Simulation summary

harmonic transition-state theory on r2SCAN+rVV10//rev-vdW-DF2 gives the reaction Ta(NH3)Br2* → Ta(HBr)(NH2)Br* on N-terminated ε-TaN(10-11) (remark: the same calculation in rev-vdW-DF2 missed its lab check on barriers; a lower path, on which other bonds change too, may exist; the barrier may be too low, as DFT didn't follow the whole path) a decadic logarithm of the forward rate coefficient in s⁻¹ at 200 °C of -10.2, a decadic logarithm of the forward rate coefficient in s⁻¹ at 300 °C of -6.3, a decadic logarithm of the forward rate coefficient in s⁻¹ at 400 °C of -3.5 and a log10 kb(300 °C) in s⁻¹, backward reaction of 5.0.

harmonic transition-state theory on rev-vdW-DF2 gives Ir(CH₂CHCH₂)₂(CH₂CCH₂)* → Ir(CH₂CHCH₂)₂* + CH₂CCH₂* on Ir(111) (remark: this method missed its lab check on barriers; only an estimate, as no saddle converged; further bonds break past the saddle) a decadic logarithm of the forward rate coefficient in s⁻¹ at 200 °C of 12.2, a decadic logarithm of the forward rate coefficient in s⁻¹ at 300 °C of 12.3, a decadic logarithm of the forward rate coefficient in s⁻¹ at 400 °C of 12.4 and a log10 of the reverse rate constant in s⁻¹ at 300 °C, per site at unit coverages of 9.1.